Simulation summary

IrCo3Ni2 (space group P3m1), (11-20) surface, 7.7 Å film
functional: LDA
density of states within about 0.2 eV of the Fermi level: 1.562 states/eV per atom
spin polarisation near the Fermi level: -51.74 %
largest spin moment on one atom: 1.846 μB

(100)-oriented YTaAl surface (space group #129), 6.1 Å film
functional: r2SCAN
work function: 3.42 eV

MgTi5 (space group P-6m2), neutral Ti vacancy (site 3 of 3), 24-atom cell
functional: LDA
density of states within about 0.4 eV of the Fermi level: 1.342 states/eV per atom

(110)-oriented Fe<sub>4</sub>Rh<sub>5</sub>Zn surface (space group #123), 6.3 Å film
functional: HSEsol
calculated band gap: 0.00 eV

FrTl2Cl3 (space group I4/mmm), (100) surface, 4.7 Å film
functional: r2SCAN
ionization potential: 5.65 eV

TaNbRu4Co2 (space group P4/mmm), neutral Co-on-Ru antisite, 32-atom cell, from the pure elements
functional: HSE06
remark: doubtful: it includes the strain energy of another functional's geometry
defect formation energy: 0.91 eV

NaBaGaF<sub>6</sub> (space group #149), Cu<sub>i</sub><sup>0</sup> defect, 27-atom cell, from the pure elements
functional: r2SCAN
defect formation energy: 2.89 eV

Li<sub>2</sub>PbF<sub>6</sub> (lithium hexafluoroplumbate) (space group #146), v<sub>F</sub><sup>0</sup> defect (site 2 of 2), 36-atom cell
functional: r²SCAN+rVV10
calculated widest gap near the Fermi level: 2.991 eV
calculated gap between filled and empty levels: 0.835 eV

CuTa<sub>2</sub>O<sub>6</sub> (copper(II) tantalate) (space group #71), Sn<sub>Ta</sub> defect, 1 in 8
functional: HSE06
remark: doubtful
calculated widest gap near the Fermi level: 1.575 eV
experiment: undoped CuTa2O6 (phase not stated): band gap = 2.4 eV

(11-20)-oriented Ti<sub>6</sub>NO<sub>2</sub> surface (space group #162), 10.2 Å film
functional: HSE06
density of states within about 0.2 eV of the Fermi level: 0.438 states/eV per atom

AuCd<sub>2</sub>GaO<sub>4</sub> (space group #39)
functional: SevenNet-0 (machine-learned potential)
volume: 15.8 Å³ per atom

Ba<sub>3</sub>Sr<sub>5</sub>Mg (space group #44)
functional: rev-vdW-DF2
remark: doubtful: it includes the strain energy of another functional's geometry
energy of formation: 0.03 eV per atom

La<sub>2</sub>Pt<sub>4</sub>Ga<sub>3</sub>Al (space group #115), Ca<sub>La</sub> defect, 1 in 8
functional: HSE06
substitution energy: 0.62 eV

Ge7Si5C2 (space group R3m), P substituting for Ge (site 7 of 7), 4.76% P
functional: HSE06
density of states within about 0.4 eV of the Fermi level: 0.084 states/eV per atom

CrPdAs (space group P-62m), (10-10) surface, 11.2 Å film
functional: PBEsol
net moment: 1.02 μB per atom

TiMnFeAl (space group F-43m), (110) surface, 6.2 Å film
functional: PBEsol
remark: doubtful
surface energy: 2.54 J/m²